According to rev-vdW-DF2, a sheet of WReS2Se2 (space group Cm) (2 layers) has an absorptance of the freestanding film at 589 nm of 10.04 % and an absorptance of the freestanding film at 193 nm of 24.78 %.

At the GGA-PBEsol level, the Zn₂HfO₄ (0 1 0) surface (space group Pbam) (4.8 Å thick) shows an absorptance of the freestanding film at 589 nm of 0.000 % and an absorptance of the freestanding film at 193 nm of 7.539 %.

According to rev-vdW-DF2, a sheet of HfSSe (space group P21/m) (2 layers) has an absorptance of the freestanding film at 589 nm of 23.20 % and an absorptance of the freestanding film at 193 nm of 25.82 %.

According to rev-vdW-DF2, an atomically thin sheet of BSe (space group R3̄m) (N = 4 layers) has an absorptance of the freestanding film at 589 nm of 0.000 % and an absorptance of the freestanding film at 193 nm of 46.37 %.

According to GGA-PBEsol, the (100) surface of CsH2I (space group Pmmn) (10.8 Å film) has an absorptance of the freestanding film at 589 nm of 0.000 % and an absorptance of the freestanding film at 193 nm of 12.14 %.

At the HSE06+D3(BJ) level, an atomically thin sheet of CaPS₃ (space group C2/m) (N = 2 layers) shows an absorptance of the freestanding film at 589 nm of 0.000 % and an absorptance of the freestanding film at 193 nm of 23.78 %.

According to HSE06+D3, an atomically thin sheet of SnPtS₂Se₂ (space group C2/m) (N = 2 layers) has an absorptance of the freestanding film at 589 nm of 0.524 % and an absorptance of the freestanding film at 193 nm of 21.60 %.

According to GGA-PBEsol, a (110)-oriented slab of GaN (approximately 8 Å thick, with In on the outermost Ga sites) has an absorptance of the freestanding film at 589 nm of 10.65 % and an absorptance of the freestanding film at 193 nm of 19.16 %.

According to HSE, an atomically thin sheet of ordered W₀.₅Mo₀.₅S₀.₅Te₁.₅ (space group P2₁/m) (N = 2 layers) has an absorptance of the freestanding film at 589 nm of 15.22 % and an absorptance of the freestanding film at 193 nm of 24.16 %.

According to HSEsol, the SiN₂ (0 0 1) surface (space group Pa3̄) (6.7 Å thick) has an absorptance of the freestanding film at 589 nm of 0.000 % and an absorptance of the freestanding film at 193 nm of 3.771 %.

According to r²SCAN, the (001) surface of Mg2NF (space group I41/amd) (7.5 Å film) has an absorptance of the freestanding film at 589 nm of 0.000 % and an absorptance of the freestanding film at 193 nm of 6.592 %.

According to TASK, a sheet of HgPH3 (space group P21/m) (3 layers) has an absorptance of the freestanding film at 589 nm of 0.000 % and an absorptance of the freestanding film at 193 nm of 14.86 %.

At the HSE12 level, the LiCaSb (0 0 1) surface (space group Pnma) (16.4 Å thick) shows an absorptance of the freestanding film at 589 nm of 8.260 % and an absorptance of the freestanding film at 193 nm of 19.73 %.